DFT-r2SCAN predicts that Mg2Ag3In (space group Cmmm) has a ρ × λ (worst axis) of 13.7 ×10⁻¹⁶ Ω m².
DFT-r2SCAN gives V2In (space group I4/mmm) a maximum local spin magnetic moment μ_spin within a sphere of 1.38 μ_B.
r2SCAN+U shifted to the HSE06 gap gives SrMnF₆ (space group #225) a photon energy at which the direct absorption coefficient reaches 10 μm⁻¹ of 6.61 eV, an optical absorption coefficient for vertical transitions at a wavelength of 589 nm of 0.00 per μm and an ideal solar cell efficiency η (thickness L = 0.5 μm, direct absorption) of 0.0 %.
DFT-r2SCAN gives Ca3H5Cl (space group Cmcm) a mean atomic volume of 13.7 Å³ per atom.
DFT-r2SCAN gives MgIrPdIn (space group #216) an interband imaginary permittivity ε″ at 3 eV of 7.8 and an interband imaginary permittivity ε″ at 5 eV of 6.2.
r2SCAN+rVV10 predicts that Rb3BAs2 (space group C2/c) has an average Bader volume of Rb of 30.4 Å^3, an average Bader volume of B of 16.1 Å^3 and an average Bader volume of As of 46.6 Å^3.
DFT-r2SCAN gives Sc₄Co₃Al₁₆ (space group #123) a Sc 3d PDOS at EF (states/eV/Sc atom) of 0.38, a Co 3d PDOS at EF (states/eV/Co atom) of 0.42 and an Al 3p PDOS at EF (states/eV/Al atom) of 0.14.
DFT-r2SCAN predicts that CaAgAs (space group #189) has a solar-weighted absorptance of an optically thick sample of 61 %, a visible transmittance T_vis at a film thickness of 10 nm of 35 %, a width of the hyperbolic frequency range of 0.00 eV and an average interband ε₂ between 800 and 2500 nm of 3.2.
DFT-r2SCAN gives KLiBaH₄ (space group #63) a mean atomic volume of 15.9 Å³ per atom.
DFT-HSE06 predicts that LaSiTe₃ (space group #14) has a computed bandgap of 2.03 eV.
DFT-r2SCAN gives Ba2Mg3Ga2 (space group C2/m) a Fermi-level density of states of 0.50 per eV per atom.
DFT-r2SCAN predicts that Sc₄Ni₃Al₁₆ (space group #123) has an average Bader charge of Sc of 1.34 e, an average Bader charge of Ni of -3.46 e and an average Bader charge of Al of 0.31 e.